r2SCAN meta-GGA gives Hf8C3N3 (Cm) (50% unlike-species pairs, Cm ordering) a density of 13.11 g/cm³, a mean distance to the nearest neighbour of 2.236 Å, a lattice constant a of 10.27 Å, a lattice constant b of 4.546 Å, a lattice constant c of 9.138 Å and a β of the conventional cell of 116.5 °.
GGA-PBEsol gives ordered Na0.5Li0.5FeBi (P4mm) a density of 7.237 g/cm³, a mean distance to the nearest neighbour of 2.775 Å, a lattice constant a of 3.813 Å, a lattice constant c of 8.830 Å and a mean distance from the Bi site to its 4 nearest neighbours of 2.700 Å.
r2SCAN meta-GGA gives Hf4NbN5 (I4/mmm) a density of 12.83 g/cm³, a mean distance to the nearest neighbour of 2.219 Å, a lattice constant a of 3.171 Å, a lattice constant c of 22.58 Å and a mean distance from the Nb site to its 6 nearest neighbours of 2.260 Å.
GGA-PBE predicts that Cd6SnSe7 (I4/mmm) has a density of 6.610 g/cm³, a mean distance to the nearest neighbour of 2.845 Å, a lattice constant a of 4.090 Å, a lattice constant c of 40.42 Å and a mean distance from the Cd site to its 6 nearest neighbours of 2.888 Å.
GGA-PBEsol predicts that Pt3CoSiGe3 (Pm) has a density of 12.38 g/cm³, a mean distance to the nearest neighbour of 2.404 Å, a lattice constant a of 5.490 Å, a lattice constant b of 3.604 Å, a lattice constant c of 6.033 Å and a β of the conventional cell of 90.20 °.
GGA-PBEsol predicts that NbAsF (Cmmm) has a density of 6.179 g/cm³, a mean distance to the nearest neighbour of 2.296 Å, a lattice constant a of 7.634 Å, a lattice constant b of 9.598 Å, a lattice constant c of 2.741 Å and a mean distance from the As site to its 3 nearest neighbours of 2.598 Å.
GGA-PBE predicts that SnSiC2 (P3m1) (P3m1 order with 25% unlike pairs) has a density of 5.301 g/cm³, a mean distance to the nearest neighbour of 1.985 Å, a lattice constant a of 3.347 Å and a lattice constant c of 22.06 Å.
GGA-PBE gives cubic SRO (Pm-3m) a density of 6.276 g/cm³, a mean distance to the nearest neighbour of 2.150 Å, a lattice constant a of 3.971 Å and a mean distance from the Ru site to its 6 nearest neighbours of 1.986 Å. In the lab, SrRuO3 (orthorhombic, Pnma) shows a density of 6.484 g/cm³.
GGA-PBEsol predicts that gallium antimonide (GaSb) (Pa-3) has a density of 6.114 g/cm³, a mean distance to the nearest neighbour of 2.643 Å, a lattice constant a of 7.465 Å and a shortest distance from Ga to another atom of 2.643 Å. Experiment gives GaSb (zincblende, F-43m) a density of 5.62 g/cm³.
rev-vdW-DF2 predicts that GeBiSb3Se7 (P3m1) has a density of 6.212 g/cm³, a mean distance to the nearest neighbour of 2.847 Å, a lattice constant a of 4.071 Å, a lattice constant c of 22.35 Å and a mean distance from the Se site to its first shell of neighbours of 2.911 Å.
GGA-PBE gives Sc2CdS4 thiospinel a density of 3.459 g/cm³, a mean distance to the nearest neighbour of 2.560 Å, a lattice constant a of 10.83 Å and a mean distance from the Sc site to its 6 nearest neighbours of 2.596 Å. In experiments on Sc2CdS4 (Fd-3m), a = 10.733 Å (spinel).
GGA-PBE predicts that spinel CoNi2S4 ((100) plane strained biaxially by -2%) has a density of 4.978 g/cm³, a mean distance to the nearest neighbour of 2.163 Å, a shortest distance from Co to its first shell of neighbours of 2.119 Å, a longest distance from Co to its first shell of neighbours of 2.129 Å and a strain normal to the (100) plane of 1.991 %.
GGA-PBEsol gives tantalum monocarbide (TaC) (P-62m) a density of 13.48 g/cm³, a mean distance to the nearest neighbour of 2.155 Å, a lattice constant a of 5.243 Å, a lattice constant c of 2.996 Å and a mean distance from the C site to its 5 nearest neighbours of 2.175 Å. Experiment gives TaC (cubic, Fm-3m) a density of 14.5 g/cm³ (293 K).
GGA-PBE predicts that LaTiAl2O6 (P-3m1) has a density of 4.715 g/cm³, a mean distance to the nearest neighbour of 1.940 Å, a lattice constant a of 3.449 Å, a lattice constant c of 11.51 Å and a mean distance from the Ti site to its 6 nearest neighbours of 2.166 Å.
GGA-PBEsol gives KLaTi2O6 (P4/mmm) (input geometry with Cm symmetry) a density of 5.208 g/cm³, a mean distance to the nearest neighbour of 2.092 Å, a lattice constant a of 3.886 Å, a lattice constant c of 7.805 Å and a shortest distance from Ti to another atom of 1.903 Å.
GGA-PBE predicts that YIn3N4 (Cmmm) has a density of 7.535 g/cm³, a mean distance to the nearest neighbour of 2.352 Å, a lattice constant a of 6.704 Å, a lattice constant b of 9.463 Å, a lattice constant c of 3.400 Å and a mean distance from the In site to its 6 nearest neighbours of 2.374 Å.
rev-vdW-DF2 predicts that 2H-vanadium ditelluride has a density of 6.742 g/cm³, a mean distance to the nearest neighbour of 2.703 Å, a lattice constant a of 3.589 Å, a lattice constant c of 13.52 Å and a mean distance from the V site to its 6 nearest neighbours of 2.703 Å.
GGA-PBEsol gives Si3N2O3 (Cmc21) a density of 3.669 g/cm³, a mean distance to the nearest neighbour of 1.744 Å, a lattice constant a of 3.329 Å, a lattice constant b of 9.156 Å, a lattice constant c of 9.519 Å and a mean distance from the Si site to its first shell of neighbours of 1.816 Å.
GGA-PBEsol gives MnAuNiIn (F-43m) a density of 11.47 g/cm³, a mean distance to the nearest neighbour of 2.715 Å, a lattice constant a of 6.269 Å and a mean distance from the Au site to its 8 nearest neighbours of 2.715 Å.
GGA-PBE gives MnFePtCo (Pmmm) a density of 11.34 g/cm³, a mean distance to the nearest neighbour of 2.590 Å, a lattice constant a of 3.216 Å, a lattice constant b of 4.059 Å, a lattice constant c of 4.092 Å and a mean distance from the Co site to its 12 nearest neighbours of 2.691 Å.
rev-vdW-DF2 gives boron arsenide (BAs) (P63/mmc) a density of 3.910 g/cm³, a mean distance to the nearest neighbour of 1.956 Å, a lattice constant a of 3.387 Å and a mean distance from the As site to its 3 nearest neighbours of 1.956 Å. Experiment gives BAs (zincblende, F-43m) a density of 5.22 g/cm³ (300 K).
r2SCAN meta-GGA gives rutile-type zirconium dioxide (P42/mnm) a density of 5.302 g/cm³, a mean distance to the nearest neighbour of 2.105 Å, a lattice constant a of 4.868 Å, a lattice constant c of 3.257 Å and a mean distance from the Zr site to its 6 nearest neighbours of 2.106 Å. When ZrO2 (phase not stated) is measured, the density is 5.89 g/cm³.
GGA-PBE gives ordered BaZr0.5Ti0.5O3 (Fm-3m) ((001) plane strained biaxially by +4.5%) a density of 5.678 g/cm³, a mean distance to the nearest neighbour of 2.223 Å, a shortest distance from O to its first shell of neighbours of 1.933 Å, a longest distance from O to its first shell of neighbours of 2.193 Å and a strain normal to the (001) plane of -2.464 %.
GGA-PBE gives chromium monosilicide (CrSi) (F-43m) a density of 3.243 g/cm³, a mean distance to the nearest neighbour of 2.370 Å, a lattice constant a of 5.474 Å and a shortest distance from Cr to another atom of 2.370 Å. When CrSi (cubic, P213) is measured, the density is 5.43 g/cm³ (theoretical density).